Pa8HfS17 [C2/m, no. 12]; r2SCAN meta-GGA; ρλ figure of merit along the worst transport axis: 156 ×10⁻¹⁶ Ω m²; transport spin polarisation: 100 %
LaOsGeSi [P2_1/m, no. 11]; r2SCAN meta-GGA; ρλ figure of merit along the worst transport axis: 31.5 ×10⁻¹⁶ Ω m²